| Crystal | Symmetry | Theory | Result |
|---|---|---|---|
| Sr2Pt2Al | Immm | DFT (r2SCAN) | width of the hyperbolic region 0.00 eV; average interband contribution to Im(ε) in the 800–2500 nm range 29 |
| C20H34N6NiO4 | No. 2 | r2SCAN+rVV10 | saturation magnetic polarisation J_s 0.045 T |